Zn$_{3}$CdS$_{4}$ in P-43m; GGA-PBE; highest Γ-point phonon frequency of the simulation cell: 306.8 cm⁻¹
chalcopyrite CuInS$_{2}$, (110) slab, 5.8 Å thick layer; DFT-LDA; ionization energy: 5.41 eV [experimental value: CuInS2 (I-42d): ionisation energy 5.05 eV]
Ga$_{3}$Se$_{2}$S in Cm; DFT-LDA (remark: doubtful: it includes the strain energy of another functional's geometry); formation energy per atom: -0.62 eV per atom
ζ′-Au$_{5}$Sn, palladium dopant on a gold site (next to 10 Au and 2 Sn), x_Pd = 20%; GGA-PBE; electronic DOS in a window of about ±0.4 eV centered on the Fermi energy: 0.340 states/eV per atom
SiGe$_{2}$N$_{4}$ in P2$_{1}$/m; SevenNet-0 (machine-learned potential); formation energy per atom: -0.45 eV per atom
RuIrO$_{4}$ in P-42$_{1}$m, (100) slab, 8.9 Å thick layer; r²SCAN; electronic DOS in a window of about ±0.2 eV centered on the Fermi energy: 0.752 states/eV per atom
Li$_{2}$AlGaO$_{4}$ in C222$_{1}$; GGA-PBE; CBM effective mass: 0.45 m_e
PdZnAl4 in R-3m, (11-20) surface, 8.3 Å film; GGA-PBEsol; work function: 4.47 eV
MgCd$_{2}$Zn$_{3}$O$_{6}$ in Pmmm; MACE-MPA-0 (machine-learned potential); atomic volume: 11.4 A^3/atom
TaNbO4 in Pmmm; BLYP; calculated band gap E$_{g}$: 0.00 eV
ferroelectric LiTaO$_{3}$ in R3c, mercury dopant on a lithium site, substitution level 1/8; PET-OMat-S+D3(BJ) (machine-learned potential); substitution energy E$_{sub}$: 5.24 eV
Zr$_{2}$AlN MAX phase; GGA-PBE; electronic DOS in a window of about ±0.4 eV centered on the Fermi energy: 0.383 states/eV per atom